formula, space group, system, method, remark, result
Zn7Pd(O2)8, R-3, -, r²SCAN, -, bulk modulus 162 GPa
hexagonal Li2O2, P63/mmc, "neutral Li vacancy, Li-rich", r²SCAN, -, defect formation energy 3.79 eV
MgCdZn₂Te₄, I4̄2m, -, HSE06+D3, -, volume 30.1 Å³ per atom
ZnInAlS4, I-4, -, r2SCAN+rVV10, -, bulk modulus 47 GPa
Mg₂SeS, P4̄m2, -, an optimally tuned hybrid with spin-orbit coupling, -, calculated band gap 4.90 eV
CoNi12Ge3, P4/mmm, -, DFT-LDA, -, bulk modulus 241 GPa
HfMo₂O₈ (hafnium molybdate), P3̄1c, -, HSE, -, calculated least direct gap 4.79 eV
AgC4N3, Ima2, -, r2SCAN+rVV10, no self-trapped carrier was found, hole self-trapping energy 0.00 eV
CaZr₂Rh₃, P4/mmm, -, r²SCAN, -, energy of formation -0.77 eV per atom
DyScSb, P4/nmm, -, r²SCAN, -, bulk modulus 75 GPa
CaPt₄Ga₂, P4₂/mnm, (311) facet, GGA-PBEsol, -, surface energy 1.53 J/m²
TlGeF₅, C2/c, -, r²SCAN, -, depth of the self-trapped hole's level 2.48 eV; hole self-trapping energy 0.966 eV